First-principles data

At the r²SCAN level, Ca2SSe (space group P4/mmm) shows a ρ of 3.222 g/cm^3, an average nearest-neighbor distance ⟨d_NN⟩ of 2.910 Å, a unit-cell parameter a of 4.115 Å, a lattice constant c of 5.819 Å and an average nearest-neighbor distance at the 6-coordinate Ca site of 2.910 Å.
At the r2SCAN+D3(BJ) level, TiSnPtS6 (space group R3) (+1.2% biaxial strain in the (0001) plane) (remark: doubtful: the cells may differ in a second way, such as a distortion that only some of them made, so their differences needn't come from the stated change) shows a maximum distance from S to its first-shell neighbors of 2.586 Å.
At the HSE06 level, SrMgPO4F (space group C2/c) (on the lattice of CaMgPO4F) shows a theoretical minimum vertical band gap of 7.944 eV.
According to HSE06, Cd2Hg2SeTe3 (space group Fmm2) has a theoretical minimum vertical band gap of 0.641 eV.
At the r²SCAN level, calcium metavanadate (CaV2O6) (space group C2/m) shows a formation energy per atom of -2.84 eV per atom. As measured, CaV2O6 (C2/m) has a formation enthalpy of -2329.3 kJ/mol, or -2.6824 eV/atom (single crystal, 298 K).
At the PET-MAD-S 1.6 (machine-learned potential) level, PbCd2SSeTe (space group I4mm) (remark: without LO-TO splitting) shows a highest Γ-point phonon frequency of 181 cm⁻¹.
At the HSE06 level, Zn2Mg2TeS3 (space group Cm) shows a theoretical minimum vertical band gap of 2.159 eV.
At the LDA level, Bi5In2Ga3 (space group I-4m2) shows a density of states within about 0.2 eV of the Fermi energy of 0.099 states/eV per atom.